Simulation summary

We ran r2SCAN on Ba3Ag2Si2 (C2/m) (remark: metallic, and in good metals electrons carry most of the heat) and found that its Pugh's ratio B/G is 2.21, its longitudinal speed of sound is 3.17 km/s, its shear sound velocity is 1.69 km/s, its Debye velocity is 1.88 km/s, its Debye temperature (Θ_D) is 178 K and its minimum lattice thermal conductivity κ_min is 0.37 W/(m K). We ran r²SCAN+rVV10 on Ta2PtTe6 (C2/m) and found that its reflectivity at 450 nm is 39 %, its reflectivity at 550 nm is 39 %, its reflectivity at 633 nm is 42 % and its reflectivity at 650 nm is 42 %. When Y2GaSi2 (C2/m) is calculated with r2SCAN, the electron occupation of the 4d subshell per yttrium atom is 2.2, the occupied Y 4d band center relative to the Fermi level is -2.30 eV, the electron occupation of the 4s subshell per gallium atom is 1.0, the occupied Ga 4s band center relative to the Fermi level is -7.92 eV, the electron occupation of the 4p subshell per gallium atom is 2.4 and the occupied Ga 4p band center relative to the Fermi level is -3.70 eV. When BaSO3 (Pm) is calculated with r2SCAN, the average Bader volume per Ba atom is 24.3 Å³, the average Bader volume per S atom is 12.0 Å³ and the average Bader volume per O atom is 15.7 Å³. When Mn2Te3 (C2/m) is calculated with r²SCAN+rVV10, the Mn–Te nearest-neighbor distance is 2.74 angstrom. We ran r2SCAN on YPdAs (P63mc) and found that its real part of the dielectric function at 633 nm is 10 and its ε″(633 nm) is 29. We ran r2SCAN on Ti3GaC (Cmmm) and found that its shear modulus μ is 81.7 GPa, its modulus of elasticity in tension is 207 GPa, its Poisson's ratio (μ) is 0.27, its ρ is 5.21 g cm⁻³, its B is 148 GPa and its A_U is 0.50. When Sr4CuFe3O12 (Im-3m) is calculated with r²SCAN+U, the volume per atom is 11.4 Å^3/atom. When NaAg5Br6 (C2/m) is calculated with r²SCAN+rVV10 shifted to the HSE06 gap, the long-wavelength refractive index is 2.14, the ε_∞ is 4.58, the index of refraction at 589 nm is 2.22, the static electronic birefringence is 0.003, the birefringence at a wavelength of 589 nm is 0.004 and the direct optical absorption onset E_onset at 1 μm⁻¹ is 3.92 eV. We ran r2SCAN on ZnPdScO4 (C2/c) and found that its average Bader volume per Zn atom is 11.1 Å³, its average Bader volume per Pd atom is 12.4 Å³, its average Bader volume per Sc atom is 8.2 Å³ and its average Bader volume per O atom is 12.6 Å³. When La2Ir4CuAs3 (P-4m2) is calculated with r2SCAN, the reflectivity at 450 nm is 45 %, the reflectivity at 550 nm is 48 %, the reflectivity at 633 nm is 50 % and the reflectivity at 650 nm is 50 %. When PbReO4F (C2/m) is calculated with r²SCAN+rVV10 shifted to the HSE06 gap, the n (E ∥ b, λ = 589 nm) is 1.92, the a-axis refractive index at 589 nm is 1.94 and the refractive index along c* at a wavelength of 589 nm is 1.95.